DFT results

When ThCuTlTe3 in Cmcm is calculated with r²SCAN+rVV10, the energy separation ΔE to the next valence band is 0.00 eV.
When NpCdRbTe3 in P21/m is calculated with r²SCAN+rVV10, the conduction-band effective mass along b is 0.19 m0, the electron m* (∥ a) is 1.0 m0 and the electron effective mass perpendicular to the ab plane is 5.2 m0.
When Y8GeTe3S3 in R-3m is calculated with r²SCAN+rVV10, the cell volume per atom is 26.1 Å³ per atom.
We ran r²SCAN on CrGa2 in P4/mmm and found that its 450 nm reflectance is 55 %, its 550 nm reflectance is 49 %, its 633 nm reflectance is 46 % and its 650 nm reflectance is 44 %.
When Ir2NiTa in P4/mmm is calculated with r²SCAN, the Ni-projected spin moment magnitude from a calculation with spin-orbit coupling is 0.46 Bohr magnetons, the Ir-projected spin moment magnitude from a calculation with spin-orbit coupling is 0.19 Bohr magnetons and the net spin moment with SOC is 0.68 μB per formula unit.
When TlCs3F6 in I4/mmm is calculated with r²SCAN, the distance between the nearest thallium and fluorine atoms is 2.13 angstrom and the distance between the nearest cesium and fluorine atoms is 2.88 angstrom.
We ran r²SCAN+rVV10 on Br2F5 in P-1 and found that its electron effective mass is 19.00 m0.
We ran r²SCAN on Rh5TiSc4 in P4/mmm and found that its average imaginary part of the interband relative permittivity (800–2500 nm) is 39.
When Pd9Ti2Ge in P4/mmm is calculated with r²SCAN, the 450 nm reflectance is 62 %, the 550 nm reflectance is 65 %, the 633 nm reflectance is 64 % and the 650 nm reflectance is 64 %.
When Er6Ni2Ga in Immm is calculated with r²SCAN, the absorption cross section per unit volume of a small sphere in water from 400 to 700 nm is 18 μm²/μm³ and the absorption cross section per unit volume of a small sphere in water from 700 to 1350 nm is 5.0 μm²/μm³.
We ran HSE on MnZrTaO6 in P42nm and found that its calculated minimum direct band gap is 2.83 eV and its calculated electronic band gap Eg with SOC included is 2.79 eV.
We ran r²SCAN+U on Li3VF6 in Pna21 and found that its B/G ratio is 2.14, its speed of longitudinal sound waves is 5.69 km s⁻¹, its transverse speed of sound is 3.05 km s⁻¹, its average sound velocity is 3.41 km s⁻¹, its θ_Debye is 470 K and its glass limit of κ_lat is 1.4 W/(m K).
We ran r²SCAN on AlPdHf in P-62m and found that its distance between the nearest palladium and aluminum atoms is 2.55 angstrom and its distance between the nearest hafnium and palladium atoms is 2.80 angstrom.
When NaSrYBr6 in P-31c is calculated with r²SCAN+rVV10, the electron effective mass in the ab plane is 1.7 m0 and the me*[001] is 6.9 m0.
We ran r²SCAN on the Mössbauer signal from 151Eu nuclei in EuLi2GeSe4 in I-42m and found that its Eu isomer shift δ (vs. EuF3) is -13.5 mm/s, its signed quadrupole coupling constant (QCC) of Eu is -2.43 mm/s, its electric field gradient Vzz at Eu is -1.93 ×10²¹ V/m² and its asymmetry parameter of the electric field gradient at Eu is 0.00.
When Bi4Y5Sb in Immm is calculated with r²SCAN+rVV10, the calculated electronic band gap Eg with SOC included is 0.00 eV.
We ran r²SCAN+U on WHfMn2O8 in Cmmm and found that its energy above the convex hull is 52 meV/atom and its crystal density is 7.23 g cm⁻³.
When InZn4Se5 in R3m is calculated with r²SCAN+rVV10, the mean energy of the filled selenium 4p states measured from the Fermi level is -3.88 eV.
We ran r²SCAN on CuNiNb in Immm and found that its unscreened Drude ħω_p is 5.46 eV, its minimum unscreened plasma energy over polarizations is 5.13 eV, its energy of the lowest plasmon mode is 14.76 eV, its solar absorptance of an opaque sample is 38 %, its visible transmittance T_vis at a film thickness of 10 nm is 13 % and its spectral width of the hyperbolic regime is 0.00 eV.
We ran r²SCAN shifted to the HSE06 gap on Ir2Ba3NaO9 in P63/mmc and found that its calculated offset of the absorption onset above the band gap is 0.09 eV, its photon energy at which the direct absorption coefficient reaches 10 μm⁻¹ is 1.33 eV, its α_dir(589 nm) is 19 per μm and its maximum theoretical PV efficiency for a 0.5-micrometer-thick absorber (direct absorption only) is 29.5 %.
We ran r²SCAN on SrPd2GeSi in P4/nmm and found that its density of states at the Fermi level is 0.46 per eV per atom.
We ran r²SCAN on Sc3Ir2Ga in P4/mmm and found that its distance between the nearest scandium and iridium atoms is 2.77 angstrom and its distance between the nearest scandium and gallium atoms is 2.87 angstrom.
We ran r²SCAN on Pt6Pd2Rh in C2/m and found that its density of states at the Fermi level is 1.17 per eV per atom.
When C5H6O7U in P21 is calculated with r²SCAN+rVV10, the average Bader volume of U is 14.8 Å3, the average Bader volume of H is 5.8 Å3, the average Bader volume of C is 6.6 Å3 and the average Bader volume of O is 16.2 Å3.